First-principles data

(10-11) AuMg4Pd3 surface [#166], terminated by a half layer of Au, with Mg beneath
functional: r²SCAN
electron work function: 3.88 eV